At the MACE-MPA-0 (machine-learned potential) level, BaPd2PSb (P4mm) (+1% biaxial strain in the (001) plane) shows a V/N of 23.6 Å³ per atom.